1. gas-phase ion-pair formation e⁻ + SiCl(NMe2) → SiCl⁺ + NMe2⁻ + e⁻: ωB97M-V//ωB97X-D3(BJ) (remark: not checked against measurements) thermochemical onset at 0 K 10.73 eV
2. gaseous PtOF⁻, triplet, anion of: fluorooxoplatinum: r²SCAN-D4//ωB97X-D3(BJ) (remark: the singlet is spin-contaminated, so the true gap is probably about twice this) singlet energy relative to the triplet (without ZPE) 0.31 eV
3. low-density amorphous structure of InGaZnO4 at 5.24 grams per cubic centimetre, In atom (bonded to 5 O; 3.83 Å from the defect) at an O vacancy holding one H (charge -1; as H on metal; the missing O was bonded to 2 Ga and 1 Zn; nearest metals Ga at 1.4 Å, Ga at 1.4 Å, Zn at 1.9 Å, Ga at 3.8 Å and In at 3.8 Å): LAK on r²SCAN geometries (remark: such values missed their lab check, which had only other elements; a learned potential made the glass; metals trap two of the electrons, and in HSE06 such forms are almost never as stable as charge +1) nuclear quadrupole interaction constant C_Q(¹¹⁵In) 256 MHz
4. gas-phase reaction GeCl(OiPr)3 → Ge(OiPr)3 + Cl: ωB97M-V//PBE0-D3(BJ) bond-breaking enthalpy at 298 K 410.9 kJ mol⁻¹, ΔG (298 K, 1 bar) 366 kJ mol⁻¹, ΔG (500 K, 1 bar) 335 kJ mol⁻¹, ΔG (700 K, 1 bar) 304 kJ mol⁻¹
5. pristine TiN(100), reaction [C2H3O2]* + WF6 → F* + [C2H3O2]WF5* at a full inhibitor layer of acetic acid (bound by AcOH → C2H3O2* + ½ H2; 5.6 per nm²), 1.78 nm² cell: rev-vdW-DF2//r²SCAN+rVV10 (remark: not checked against measurements; an unconfirmed saddle; its electronic state is in doubt; the adsorbed precursor is ionized, so this holds only at about one per cell) energy barrier with respect to the adsorbed state 0.94 eV
6. gaseous In(O)H⁻, doublet, anion of: hydridooxoindium: ωB97X-D3(BJ) Hirshfeld charge on In -0.07 e, Hirshfeld charge on O -0.70 e, Hirshfeld charge on H -0.23 e, Hirshfeld spin population on the In atom 0.55, Hirshfeld spin population on the O atom 0.31, Hirshfeld spin population on the H atom 0.14
7. gaseous Ru(NMe2)⁻, triplet, anion of: (dimethylamido)ruthenium: B2GP-PLYP-D3(BJ)//ωB97X-D3(BJ) (remark: the singlet is spin-contaminated, so the true gap is probably about twice this) singlet energy relative to the triplet (without ZPE) 0.45 eV
8. methylated amorphous SiO2 (a model of SiOCH), with 2.8 Si-CH3 and 1.4 OH per nm², reaction O-H* + Ru(EtCp)2 → O-Ru(EtCp)* + EtCpH (Ru(EtCp)2 = bis(ethylcyclopentadienyl)ruthenium) at a full inhibitor layer of bis(dimethylamino)dimethylsilane (bound by SiMe2(NMe2)2 + H* → SiC4H12N* + C2H7N; 0.7 per nm²), 1.45 nm² cell, gas at 10 Pa: transition-state theory on ωB97M-V//r²SCAN+rVV10 (remark: not checked against measurements; one patch of a glass that a learned potential made; the slab may have a lower form; with estimated vibrations) Arrhenius activation energy for desorption of the gaseous product at 250 °C 1.19 eV, log10 of the rate coefficient for desorption of the gaseous product in s⁻¹ at 250 °C 7.8
9. clean germanium (001) surface with a 2×1 reconstruction, reaction PH3(g) → PH2* + H* (dissociative adsorption) at neighbouring atoms of two dimers in one row (bare Ge and bare Ge), 2.56 nm² cell: r²SCAN+rVV10 (remark: this method missed its lab check on barriers) activation energy with respect to the adsorbed reactant 0.63 eV, ETS − E(separated reactants) -0.41 eV, reverse barrier 0.94 eV
10. oxygen vacancy in 1:1:2 amorphous In-Ga-Zn oxide (In:Ga:Zn cation ratio), mean over 4 sites with 2 In + 2 Zn around the O site, Fermi level at the conduction band minimum, against ½O2: HSE06 hybrid DFT (remark: a learned potential made the glass; not checked against measurements; some of its traps are shallow in r2SCAN, and may ionise in a larger cell) formation energy in charge state 0 3.22 eV
11. unimolecular decomposition of the free RuO cation to O + Ru⁺: ωB97M-V//ωB97X-D3(BJ) (remark: not checked against measurements; unsure, as CCSD(T) disagrees; includes a large, rough spin-orbit shift; a ground state's spin is unsure; an atom's spin-orbit lowering may be too small) dissociation energy D_0 3.20 eV
12. gaseous As(SiH3)2, name: bis(silyl)arsenic: ωB97M-V//ωB97X-D3(BJ) cation relaxation energy (E_rearranged − E_neutral geometry) -0.83 eV, E(anion, optimized) − E(anion, neutral geometry) -0.21 eV
13. 4H-SiC, Mo interstitial (Mo_i), with the pure elements as reservoirs: r²SCAN with HSE06 band edges (remark: a lower state may be missing; not checked against measurements) energy of defect formation with the Fermi level at the gap centre 8.31 eV, defect charge state q (EF at midgap) 1 e
14. reaction Ti(N(CH3)2)* → Ti(CH3NCH2)* + H* on Al-terminated γ-TiAl(110): harmonic transition-state theory on r²SCAN+rVV10//rev-vdW-DF2 (remark: the same calculation in rev-vdW-DF2 missed its lab check on barriers; the barrier may be too low, as DFT didn't follow the whole path; the slab's lower magnetic state isn't used) log10(k_rev/s⁻¹) at 300 °C, per site at unit coverages 4.6
15. splitting of chemisorbed CH3CH2CH2CH2 into adsorbed CH3CH2CH2CH and a hydrogen adatom on Al-terminated Al3Ti(110): RPBE//rev-vdW-DF2 barrier height from the adsorbed reactant to the transition state 1.31 eV
16. gaseous ZrCl3(CO), name: carbonyltrichlorozirconium: ωB97M-V//ωB97X-D3(BJ) (remark: not checked against measurements) first adiabatic ionization energy 7.24 eV
17. reaction Ru(PhEt)(chd)(g) + 5 CH3CH2OH(g) → Ru(s) + 5 CH3CHO(g) + 7 C2H4(g), PhEt: ethylbenzene, chd: 1,3-cyclohexadiene: ωB97M-V with measured sublimation enthalpies (remark: this method missed its lab check) enthalpy of reaction at 298 K 5.01 eV
18. β-Ga2O3 (space group C2/m) doped with 1.6×10²¹ cm⁻³ Si (4.17% substitution on the Ga sublattice), periodic array of neutral dopants, site beside 4 O, at the undoped r2SCAN lattice, site symmetry m, no spin-orbit coupling: HSE06 on r²SCAN geometries (remark: this method missed its lab check) computed Δ(EC − EV) of the pristine host with the same density n of jellium-compensated electrons -0.168 eV, absorption-edge blueshift for the pristine host with as many added electrons and a uniform compensating background 1.290 eV, Drude effective mass of the pure host with as many conduction electrons on a homogeneous positive background 0.450 m₀, bare free-carrier plasmon energy of the impurity-free host with the same number of added electrons in jellium 2.20 eV
19. I-transfer step from adsorbed Al(CH3)I2 to the Cu(111) surface, Al(CH3)I2* → Al(CH3)I* + I*: RPBE//rev-vdW-DF2 barrier height from the adsorbed reactant to the transition state 0.05 eV, ETS − E(gas-phase reactant) -0.81 eV
20. non-crystalline In-Zn oxide of metal composition In:Zn = 5:1, O vacancy (charge +1; the missing O was bonded to 1 In and 2 Zn; nearest metals Zn at 1.8 Å, In at 2.0 Å, Zn at 2.3 Å, In at 3.1 Å and In at 3.6 Å): LAK on r²SCAN geometries (remark: not checked against measurements; a learned potential made the glass; it may ionize in a larger cell; this form is never the stable one in HSE06) overall ESR hyperfine broadening from In, Ga and H nuclei (standard deviation σ) 211.4 mT, standard deviation σ of the entire In, Ga and H hyperfine pattern in ESR after removing the nucleus with the largest contribution 12.8 mT, spin PR (fraction of the ~170-atom supercell) 0.056
21. gas-phase dissociation Hacac → CH3C(O)CHC(CH2)OH + H, parent molecule: acetylacetone (enol): PBE0-D3(BJ)//ωB97X-D3(BJ) (remark: not checked against measurements) bond cleavage energy at 0 K 3.74 eV
22. non-crystalline HfO2 with 6.7 surface OH groups per square nanometer, reaction O-H* + HfCp2Me2 → O-Hf(C5H5)2Me* + CH4 (HfCp2Me2 = bis(cyclopentadienyl)dimethylhafnium), 1.19 nm² cell: optB88-vdW//r²SCAN+rVV10 (remark: r2SCAN+rVV10 missed its lab check on barriers; one patch of a glass that a learned potential made) energy barrier with respect to the adsorbed state 0.88 eV, energy of the transition state with respect to the separated reactants -0.46 eV
23. cubic diamond (C), Si interstitial (Si_i), in the lowest form on its migration path: DFT (PBEsol) (remark: the same calculation in r2SCAN missed its lab check) defect relaxation volume for q = 0 19.0 Å3
24. cubic ZrN (#225), Co diffusion by exchange with a vacancy, on N's site, paired with a vacancy of N: optB86b-vdW on r²SCAN geometries (remark: the same calculation in r2SCAN missed its lab check) Ea for diffusion at constant cv 2.93 eV
25. the aqueous cleavage of the Si-O bond of Si(CH2Cl)(OH)2-OSiH3 (a cluster model of a low-k film or a silane's monolayer) by HF2⁻, 3 further explicit waters, etchant at 1 mol/L, associative path: PBE0-D3(BJ)/SMD//B3LYP-D4 (remark: this method missed its lab check) free energy of the pre-reaction complex with respect to the isolated reactants at 25 °C 9.2 kJ mol⁻¹, free energy of TS1 (Si–F formation with H transfer) relative to the isolated reactants at 25 °C 55.7 kJ mol⁻¹, ΔG of the adduct intermediate with respect to the separate reactants at 25 °C 37.8 kJ mol⁻¹, ΔG(TS2, Si–O cleavage + H transfer) vs. separated reactants at 25 °C 59.5 kJ mol⁻¹, Gibbs free energy of the product complex relative to the separated reactants at 25 °C 15.2 kJ mol⁻¹
26. OH-terminated a-MoO3 (4.1 OH/nm²) as a model for molybdenum native oxide, reaction O-H* + Hf(NMe2)4 → O-Hf(NMe2)3* + HNMe2 (Hf(NMe2)4 = tetrakis(dimethylamido)hafnium) at a full inhibitor layer of acetic acid (bound by AcOH + OH* → C2H3O2* + H2O; 4.1 per nm²), less one molecule per cell,, 1.46 nm² cell: HSE06-D3(BJ)//r²SCAN+rVV10 (remark: not checked against measurements; a structure isn't fully relaxed; its electronic state is in doubt; one patch of a glass that a learned potential made; the reference layer relaxed to a lower form) reaction energy to the adsorbed products, relative to the separated reactants -2.72 eV, reaction energy from the separated reactants to the separated products -1.93 eV
27. the reaction Si2* → 2 Si* on Al/Sc-terminated Al3Sc(111): rev-vdW-DF2 (remark: the saddle has no imaginary mode on a rigid slab; the barrier may be too low, as DFT didn't follow the whole path) d(Si–Si) at the saddle point for the bond being cleaved 3.07 Å, Bader charge on the adsorbate in the transition state (net) -2.48 e, ZPVE correction to the forward barrier height -0.02 eV
28. formation of the MoCl(OH)⁺/Cl⁻ ion pair in electron collisions with free MoCl2(OH) molecules: B2GP-PLYP-D3(BJ)//ωB97X-D3(BJ) (remark: not checked against measurements) thermochemical onset at 0 K 8.47 eV
29. reaction SiOCH(CH2N(CH3)2)(CH3)* → dmap* + Si* on Ni/Si-terminated NiSi(111), dmap: 1-dimethylamino-2-propoxide: harmonic transition-state theory on r²SCAN+rVV10//rev-vdW-DF2 (remark: the same calculation in rev-vdW-DF2 missed its lab check on barriers; a lower path, on which other bonds change too, may exist; a much lower path may exist) base-10 logarithm of the forward reaction rate constant in s⁻¹ at 200 °C -0.9, base-10 logarithm of the forward reaction rate constant in s⁻¹ at 300 °C 1.5, base-10 logarithm of the forward reaction rate constant in s⁻¹ at 400 °C 3.3, log10(k_rev/s⁻¹) at 300 °C, per site at unit coverages -0.2
30. amorphous In-Ga oxide (In:Ga = 1:1), O atom (neighbours In at 2.10 Å (which has 7 O), In at 2.10 Å (5 O), In at 2.17 Å (4 O), In at 2.28 Å (7 O); 2.95 Å from the defect) at an O vacancy (charge +1; the missing O was bonded to 3 In and 1 Ga; nearest metals Ga at 2.1 Å, In at 2.1 Å, In at 2.3 Å, In at 2.5 Å and Ga at 3.3 Å): r2SCAN meta-GGA (remark: a learned potential made the glass; this form is never the stable one in HSE06) site-projected s spin magnetisation (PAW sphere) 0.007 electrons, np↑ − np↓ within the atomic PAW sphere 0.054 electrons
31. gas-phase dissociation InMe2I⁻ → InMe2 + I⁻: ωB97M-V//ωB97X-D3(BJ) (remark: not checked against measurements) dissociation energy D_0 1.19 eV
32. non-crystalline Al2O3 with 7.2 surface OH groups per square nanometer, reaction O-H* + Hf(NMe2)4 → O-Hf(NMe2)3* + HNMe2 (Hf(NMe2)4 = tetrakis(dimethylamido)hafnium) at a full inhibitor layer of butylphosphonic acid (bound by BuPO3H2 + OH* → PC4H10O3* + H2O; 5.4 per nm²), 1.11 nm² cell: r²SCAN+rVV10 (remark: not checked against measurements; from a constrained structure, not a true saddle; one patch of a glass that a learned potential made; the reference layer relaxed to a lower form; the slab has a lower form) energy of the transition state with respect to the separated reactants 13.43 eV, energy barrier with respect to the adsorbed state 14.09 eV